When the migration of a substitutional Sb impurity atom into a neighboring V_Ru in hexagonal Ru (ruthenium metal) (space group P6$_{3}$/mmc) (jump vector (0.33, 0.67, 0.5) in fractional coordinates, jump length 2.64 Å) is calculated with RPBE (remark: not checked against measurements), the activation barrier for the jump is 0.75 eV.

We ran r2SCAN on the jump of one solute Mn atom into a neighboring Ir vacancy in Ir (space group Fm-3m) (2.72 Å jump with fractional vector 0, 0.5, 0.5) (remark: not checked against measurements) and found that its activation barrier for the jump is 1.14 eV.